Computed values

Calculations on Ti₄ZnC₂Sb [No. 187] with r2SCAN yield a cell volume per atom of 14 A^3/atom.
Calculations on EuCd₂ [No. 74] with r2SCAN yield a cell volume per atom of 27 A^3/atom.
Calculations on RhIn6 [P4/mmm] with r2SCAN yield a cell volume per atom of 24 A^3/atom.
Calculations on RuRhPt [No. 107] with r2SCAN yield a cell volume per atom of 14 A^3/atom.
With r²SCAN+U, we obtain for BaCo(AsO₄)₂ [No. 148] a cell volume per atom of 13 A^3/atom.
With r²SCAN+rVV10, we obtain for Rb₂TcI₄Cl₂ [No. 12] a cell volume per atom of 35 A^3/atom.
Calculations on Rb2ZrS4 [Pbca] with r²SCAN+rVV10 yield a cell volume per atom of 28 A^3/atom.
Calculations on YbZn13 [Fm-3c] with r2SCAN yield a cell volume per atom of 15 A^3/atom.
Calculations on KTl₂HoCl₆ [No. 148] with r²SCAN+rVV10 yield a cell volume per atom of 31 A^3/atom.
With r²SCAN+U+rVV10, we obtain for K₂PbMnCl₆ [No. 12] a cell volume per atom of 28 A^3/atom.
Calculations on TlNp₂Br₈ [No. 2] with r²SCAN+rVV10 yield a cell volume per atom of 30 A^3/atom.
Calculations on TlPbAsF₆ [No. 143] with r²SCAN+rVV10 yield a cell volume per atom of 16 A^3/atom.